DFT results

Within r2SCAN on r2SCAN+rVV10 geometries, a surface Hf atom (bonded to 4 O, and to N of the adsorbate; 0.6 Å below the adsorbate-free surface's top heavy atom) beside intact adsorbed SiMe3(NMe2) on bare monoclinic HfO2(001) (coverage 0.95 per nm²) (remark: the surface is metastable, as it has a lower form; a bond of the surface opens) is found to have a ground-state Bader charge of Hf of 2.58 e and a net Bader charge of the core-ionized hafnium atom, core-hole charge included of 2.68 e.